{"formula": "B2 TbMg(100) deposited on orthorhombic MoO₃(100)", "xc": "r2SCAN+rVV10", "smallest cross-interface atomic separation [Å]": 1.97, "interfacial dipole energy [eV]": -3.52}
{"formula": "cubic NbC(100) deposited on cubic PbSe(100)", "xc": "r2SCAN+rVV10", "remark": "this method failed a lab check: work of separation", "work of separation W_sep [J/m2]": 0.93}
{"formula": "cubic MgPd(110) deposited on orthorhombic LaGaO₃(001)", "xc": "r2SCAN+rVV10", "smallest cross-interface atomic separation [Å]": 1.92, "interfacial dipole energy [eV]": -0.10}
{"formula": "F-43m InAs(110) on Fm-3m ZrO2(110)", "xc": "r2SCAN+rVV10", "work of separation W_sep [J/m2]": 0.86, "smallest cross-interface atomic separation [Å]": 2.06, "interfacial dipole energy [eV]": 1.50}